{"compound": "(2×2)-O_fcc/Ir(111) at θ_O = 0.25", "system": "O atom (in CO; bonded to C; one of 2 alike) of reacted Cr(CO)6 (split into C4CrO4 (on Ir), CO2 (with O from the slab, with no bond to the surface) and CO (on Ir)), surface concentration Γ = 0.98 nm⁻²", "method": "RPBE ΔSCF on r²SCAN+rVV10 geometries", "remark": "its lab check passed, but had no case like this; other products may be lower", "O 1s BE (vs. E_F, one-point calibration to experiment) [eV]": 531.85}
{"compound": "MoSi2", "space_group": "I4/mmm", "system": "Nb migration by the vacancy mechanism, on Mo's site, paired with a vacancy of Mo, rich limits set by the pure elements or spontaneous vacancies, ignoring other compounds", "method": "PBEsol on r²SCAN geometries", "remark": "the same calculation in r2SCAN missed its lab check; may not be converged with the cell's size; a structure wasn't relaxed in its final electronic state; an upper bound; diffusion in real samples may be far faster", "Mo-rich activation energy for diffusion via equilibrium vacancies [eV]": 10.05, "Si-rich activation energy for diffusion via equilibrium vacancies [eV]": 8.24}
{"compound": "TS2 for cleavage of the Ti–O bond of the TiO2 model cluster TiF3-OTi(OH)3 by H3PO4 in water", "system": "3 further explicit waters, etchant at 1 mol/L, a path on which the metal first binds the new group; at this point: H transfer", "method": "ωB97M-V/SMD//B3LYP-D4", "Wiberg index of the scissile Ti–O bond to the leaving group": 0.58}
{"compound": "tungsten silicide", "space_group": "I4/mmm", "system": "isolated 3.12 nm thick (001) slab, 24 atomic layers, Si termination top and bottom, bulk-truncated d_12(Si–W) = 1.29 Å", "method": "PBEsol on rescaled r²SCAN geometries", "remark": "not checked against measurements", "energy per atom relative to the bulk crystal at 0 K [eV/atom]": 0.151, "surface excess energy based on nominal area at 0 K [J m-2]": 2.82}
{"compound": "the reaction Al(N(CH3)2)2* → Al(N(CH3)2)* + N(CH3)2* on Al/Rh-terminated RhAl(110) precovered with 11.9 Al per nm²", "system": "1.01 nm² cell", "method": "rev-vdW-DF2", "remark": "this method missed its lab check on clean surfaces' barriers", "activation energy from the adsorbed reactant [eV]": 0.77, "activation barrier for the back reaction starting from separately adsorbed products [eV]": 1.07, "transition-state energy relative to that on the clean surface, both referenced to the gas phase [eV]": 0.40}
{"compound": "TiTaN2", "space_group": "I41/amd", "system": "Ag on N's site, an ordered alloy", "method": "r²SCAN", "remark": "not checked against measurements", "Ag impurity formation energy, referenced to bulk Ag and N2 [eV]": 8.25}
{"compound": "the reaction MoCp2* → Mo(Cp)* + (Cp)* on Si-terminated Mo5Si3(110)", "method": "harmonic transition-state theory on RPBE//rev-vdW-DF2", "remark": "the barrier may be far too high, as the path may not begin at the reactant's lowest pose; the saddle is mainly another motion than the bond's breaking", "decadic logarithm of the forward rate coefficient in s⁻¹ at 200 °C": 0.7, "decadic logarithm of the forward rate coefficient in s⁻¹ at 300 °C": 3.0, "decadic logarithm of the forward rate coefficient in s⁻¹ at 400 °C": 4.6, "log10 of the reverse rate constant in s⁻¹ at 300 °C, per site at unit coverages": -2.2}
{"compound": "polar orthorhombic ZrO2 (space group Pca2_1) with 3.12% of the cations replaced by Ba and 6.25% by Nb", "system": "zero stress, one Zr29Nb2BaO64 SQS supercell, coherent switching, oxygen moving across the cation planes, Pbcm pathway", "method": "r²SCAN", "remark": "not checked against measurements", "energy barrier to polarisation reversal, ΔE_b [meV per formula unit]": 123.8, "reaction energy of polarization switching, E_final − E_initial, without dopant rearrangement [meV per formula unit]": -1.4, "spontaneous polarization P_s (half the switched charge along c) [μC cm⁻²]": 67.9}
{"compound": "reaction CuH* + H* → Cu* + H2* on Al/Cu-terminated θ-CuAl2(101)", "method": "RPBE//rev-vdW-DF2", "remark": "this method puts whole depositions too far uphill", "ΔE of reaction with adsorbates at infinite separation [eV]": 0.15}
{"compound": "Ge", "space_group": "Fd-3m", "system": "interstitial O at the Lomer edge dislocation, Burgers vector 1/2⟨110⟩, line along ⟨110⟩, glide plane (001), core structure: 5/7 ring, one defect per 16.1 Å of line", "method": "HSE06 on r²SCAN geometries", "remark": "not checked against measurements; an electronic state is unsure; the crystal between the cell's cores is strongly sheared", "thermodynamically stable defect charge state at the core, E_F at 12% of the band gap above the VBM [e]": 0.00, "equilibrium charge state q in the bulk for E_F = E_VBM + 12% of E_g [e]": 0.00}
{"compound": "Al3Ni2", "space_group": "P-3m1", "system": "interstitial Br diffusion, stable configuration: substitutional Br on the Ni sublattice plus the ejected Ni atom", "method": "r²SCAN+rVV10 on rescaled r²SCAN geometries", "remark": "not checked against measurements; the lowest interstitial has a host atom off its site, which may take a high barrier to reach; reaching this path from the most stable site may cost more", "migration energy for three-dimensional diffusion excluding zero-point energy [eV]": 2.85, "energy barrier to diffusion in 3D with zero-point vibrational energy from r2SCAN [eV]": 2.84}
{"compound": "α-aluminium oxide", "space_group": "R-3c", "system": "substitutional Ta impurity at the Al site (Ta_Al), zero charge, 2 unpaired e⁻, directional avg.", "method": "HSE06 (partly with r²SCAN force constants) + T-matrix and Boltzmann transport", "remark": "the same calculation in r2SCAN missed its lab check; leaves out scattering by the defect's spin or reorientation; may not be converged in the phonon mesh; the force constants are rough", "phonon thermal conductivity at 300 K and a defect density of 1 × 10¹⁷ cm⁻³ [W/mK]": 37.3, "lattice thermal conductivity (LTC) with 1 × 10^18 defects/cm^3 at T = 300 K [W/mK]": 36.9, "κ_L at 300 K with 1 × 10¹⁹ defects/cm³ [W/mK]": 34.0, "lattice contribution to the thermal conductivity at 300 K with 1 × 10²⁰ defects per cm³ [W/mK]": 23.8, "lattice thermal conductivity at 300 K for a defect concentration of 1 × 10²¹ cm⁻³ [W/mK]": 9.90}
{"compound": "Rh(MeCp) adsorbed on Rh(100)", "method": "rev-vdW-DF2", "remark": "a ligand is bound by another atom than usual; an adsorbate's ring lies on the surface, and has nearly left its metal", "total net Bader charge summed over the adsorbate atoms [e]": -0.18, "adsorbate-induced work function change, one adsorbate per 1.16 nm² [eV]": -1.06, "highest harmonic vibrational frequency of the adsorbate [cm⁻¹]": 3091}
{"compound": "magnesium monoxide", "system": "substitutional Mn impurity at the Mg site (Mn_Mg), M_tot = 4 μ_B at q = +1, M_tot = 5 μ_B at q = 0", "method": "HSE", "mass-weighted atomic displacement between the relaxed +1 and 0 charge states [amu^½ Å]": 1.64, "ΔR_max between charge states +1 and 0 [Å]": 0.18}
{"compound": "alpha-quartz GeO2", "space_group": "P3121", "system": "Mg on Ge's site, net spin 0 μB at charge 0 and 1 μB at charge -1, in a metastable form at charge 0", "method": "r²SCAN", "remark": "it has rearranged away from the named sites; a lower electronic state was found; such values missed their lab check", "relaxation energy in charge state 0, from the equilibrium geometry of charge state -1 [eV]": 0.89}
{"compound": "pentatitanium trisilicide", "space_group": "P6_3/mcm", "system": "interstitial Br diffusion", "method": "RPBE on rescaled r²SCAN geometries", "remark": "not checked against measurements", "migration energy for three-dimensional diffusion excluding zero-point energy [eV]": 6.15, "energy barrier to diffusion in 3D with zero-point vibrational energy from r2SCAN [eV]": 6.14}